O4SiTi in Cmmm, No. 65, point defect B_Si, site fraction 1/4 by DFT-PBEsol (remark: doubtful) => substitution energy E_sub 4.25 eV
TaW3S4Se4 in P3m1, In substituting for W (site 3 of 3), 1 in 9 by PBE+D3(BJ) => substitution energy E_sub 4.09 eV
GeHfO4 in Cmmm, No. 65, point defect In_Ge, site fraction 1/4 by RPBE (remark: doubtful: it includes the strain energy of another functional's geometry) => substitution energy E_sub 1.28 eV
ordered Hf0.25Zr0.25Ti0.5Si2 in Cm, No. 8, point defect Sb_Si (site 5 of 6), site fraction 1/16 by DFT (LDA) (remark: doubtful: it includes the strain energy of another functional's geometry) => substitution energy E_sub 1.90 eV
As2BIn2P in I-4m2, No. 119, point defect Fe_B, site fraction 1/5 by SevenNet-l3i5 (machine-learned potential) => substitution energy E_sub -0.76 eV
CsMn2P2 in I4/mmm, No. 139, point defect K_Cs, site fraction 1/5 by DFT-r2SCAN (remark: doubtful: it includes the strain energy of another functional's geometry) => substitution energy E_sub 0.18 eV
sulvanite-type Cu3TaS4 in P-43m, Se substituting for S, 1 in 16 by PET-OMat-S (machine-learned potential) => substitution energy E_sub 0.22 eV
Te in P3_121, No. 152, point defect As_Te, site fraction 1/27 by r2SCAN+D3(BJ) (remark: doubtful: it includes the strain energy of another functional's geometry) => substitution energy E_sub 0.46 eV
MgO3Si in C2/m, No. 12, point defect F_O (site 2 of 3), site fraction 1/18 by revPBE (remark: doubtful: it includes the strain energy of another functional's geometry) => substitution energy E_sub 2.24 eV
CoFe2Pd in P4/mmm, No. 123, point defect Al_Fe, site fraction 1/16 by DFT-PBEsol => substitution energy E_sub -1.52 eV
KO3RbSn2 in R-3m, No. 166, point defect In_Sn, site fraction 1/8 by PET-OMat-S (machine-learned potential) => substitution energy E_sub 0.85 eV
wurtzite GaN, point defect W_Ga, (0001)-oriented, in-plane biaxial strain of +0.75%, 1 of 18 sites doped by DFT-r2SCAN (remark: doubtful: it includes the strain energy of another functional's geometry) => substitution energy E_sub 4.34 eV
CoMn2NiSb2 in R3m, No. 160, point defect Bi_Sb (next to 3 Co and 1 Ni), site fraction 1/8 by MACE-MPA-0 (machine-learned potential) => substitution energy E_sub 1.03 eV
N2OSi2 in Cmc2_1, No. 36, point defect Sb_Si, site fraction 1/12 by BLYP (remark: doubtful: it includes the strain energy of another functional's geometry) => substitution energy E_sub 6.78 eV
ordered Sc0.5Al0.5N in C2/m, No. 12, point defect C_N (next to 3 Al and 3 Sc), site fraction 1/24 by DFT-PBEsol => substitution energy E_sub 4.24 eV
Cd3Se2Te in P-3m1, No. 164, point defect Br_Te, site fraction 1/4 by PET-OMAD-S (machine-learned potential) => substitution energy E_sub -1.17 eV
AgAl2NiRu in I4mm, No. 107, point defect Pt_Ag, site fraction 1/5 by PET-OMat-S (machine-learned potential) => substitution energy E_sub -1.10 eV
AsIn6P5 in C222, No. 21, point defect Zn_In (next to 1 As and 3 P), site fraction 1/12 by DFT (LDA) (remark: doubtful: it includes the strain energy of another functional's geometry) => substitution energy E_sub 0.58 eV
wurtzite AlP in P63mc, Sb substituting for P, 1 in 18 by DFT-r2SCAN (remark: doubtful: it includes the strain energy of another functional's geometry) => substitution energy E_sub 1.52 eV
ordered LiMg0.75Cd0.25 in R-3m, No. 166, point defect Cu_Mg (8-fold site), site fraction 1/12 by DFT-r2SCAN => substitution energy E_sub 0.54 eV
Pb2SSe in Pmmn, As substituting for Se, 1 in 8 by DFT-PBE (remark: doubtful) => substitution energy E_sub 1.46 eV
Si4TaTi3 in Pmmm, No. 47, point defect Sc_Ti (site 2 of 3), site fraction 1/12 by DFT-r2SCAN => substitution energy E_sub 0.38 eV
Ni3Fe in I4/mmm, Pt substituting for Ni (site 1 of 2), 1 in 24 by MACE-MPA-0 (machine-learned potential) => substitution energy E_sub -0.23 eV
cubic BaSnO3 in Pm-3m, Sr substituting for Ba, 1 in 7 by DFT-PBEsol => substitution energy E_sub 0.19 eV